Simulation summary

With PET-OMAD-S (machine-learned potential), we obtain for IrBiS (space group P2₁3, #198) a formation energy per atom of -0.32 eV atom⁻¹.

With DFT (LDA), we obtain for Hf2MoPd (space group P4/mmm) (remark: doubtful: it includes the strain energy of another functional's geometry) a formation energy per atom of -0.45 eV atom⁻¹.

With PET-MAD-S 1.6+D3(BJ) (machine-learned potential), we obtain for MgBeSe2 (space group Cm) a formation energy per atom of -1.15 eV atom⁻¹.

Calculations on SrMgZn₂Ge₂ (space group P3̄m1, #164) with DFT (LDA) (remark: doubtful: it includes the strain energy of another functional's geometry) yield a formation energy per atom of -0.34 eV atom⁻¹.